First-principles data

[transition-state theory on CCSD(T)//ωB97M-V] the gas-phase reaction CoCp(CO)2 + NH3 → Co(NH2)(CO)2 + CpH (remark: not checked against measurements; the saddle lies below the separated products; a ground state's spin is unsure; a large T1 diagnostic; the products need a change of spin; the barrier from the reactants' complex may be much higher): log10 of the reaction frequency per molecule (s⁻¹) in 100 Pa of co-reactant at 200 °C = -19.5, log10 of the reaction frequency per molecule (s⁻¹) in 100 Pa of co-reactant at 300 °C = -15.7, log10 of the reaction frequency per molecule (s⁻¹) in 100 Pa of co-reactant at 400 °C = -13.0
[ωB97M-V//ωB97X-D3(BJ)] dissociative electron ionisation of an isolated SiFClI molecule into SiFI⁺, atomic chlorine and 2 outgoing electrons (remark: not checked against measurements): thermochemical reaction threshold ΔE(0 K) = 12.20 eV